Computed values

formula  space group  system  theory  remark  result
Ga2SrYZn2  P-3m1, #164  -  DFT-LDA  -  density of states within about 0.2 eV of the Fermi energy 0.385 states/eV per atom
AgAl2LaZn  Imm2, #44  -  HSE12s+SOC  -  density of states within about 0.2 eV of the Fermi energy 0.388 states/eV per atom
HfPt2Ga  P63/mmc  -  HISS  -  density of states within about 0.2 eV of the Fermi energy 0.266 states/eV per atom
Al2In  R-3m, #166  -  LDA+SOC  -  density of states within about 0.2 eV of the Fermi energy 0.383 states/eV per atom
Mo4Nb3W2  P-3m1, #164  -  SCAN  doubtful  density of states within about 0.2 eV of the Fermi energy 0.540 states/eV per atom
Ni2TaW3  Fmm2, #42  -  r2SCAN meta-GGA  -  density of states within about 0.2 eV of the Fermi energy 0.797 states/eV per atom
CdSnZn  P63mc, #186  -  AM05  -  density of states within about 0.2 eV of the Fermi energy 0.376 states/eV per atom
Ti2Ir3Al  P4/mmm  -  MS-PBEl  -  density of states within about 0.2 eV of the Fermi energy 0.528 states/eV per atom
Bi4CdPb2Zn  I-4, #82  -  optB88-vdW  -  density of states within about 0.2 eV of the Fermi energy 0.234 states/eV per atom
hexagonal OZr  -  -0.8% strain applied along the [1-100] axis  GGA-PBEsol  -  density of states within about 0.2 eV of the Fermi energy 0.047 states/eV per atom; energy difference ΔE with respect to the unstrained lattice 0.734 meV atom⁻¹; uniaxial stress (tension positive) -2.392 GPa
MgSnZr4  I422, #97  -  SCAN  -  density of states within about 0.2 eV of the Fermi energy 0.965 states/eV per atom
Ga2InPSb2  P3m1, #156  -  DFT-LDA  -  density of states within about 0.2 eV of the Fermi energy 0.091 states/eV per atom